DFT results

Sn2Ge2SSe7 (Cm, no. 8), +2% uniaxial strain parallel to [001] by PBE+D3(BJ) => ΔE vs. the undeformed cell 2.812 meV/atom, uniaxial stress (+ tensile, − compressive) 1.921 GPa
VTaBe2B2 (P-6m2, no. 187) by DFT (PBEsol) => lattice parameter a 3.203 Å, lattice constant c 6.151 Å, ρ 8.248 g/cm³, average distance from each atom to its closest neighbor 2.031 Å
beta-Sn (I41/amd), +3% biaxial strain in the (001) plane by DFT (PBEsol) (remark: doubtful) => ΔE vs. the undeformed cell 14.81 meV/atom
Ti2CCl2 (P-3m1) by DFT-LDA => D(E) averaged from about 0.2 eV below to about 0.2 eV above E_F 0.326 states/eV per atom
AlBNP (P-6m2, no. 187), -0.8% (0001) biaxial strain by PBE+D3(BJ) => lattice parameter a 3.135 Å, lattice constant c 6.490 Å, ρ 2.487 g/cm³, average distance from each atom to its closest neighbor 1.810 Å, minimum distance from P to its nearest neighbors 1.810 Å, longest P–neighbour distance in the first coordination sphere 1.810 Å
GeBi3SbS7 (P3m1, no. 156) by DFT-LDA => min. optical phonon freq. at Γ (imag. as negative) 11.30 1/cm
hcp elemental ruthenium by DFT (PBEsol) => c-axis resistivity–mean free path product 3.771 10⁻¹⁶ Ω m²
AlGaInP3 (P3m1, no. 156) by GFN1-xTB (tight binding) => stiffness matrix element C44 28.76 GPa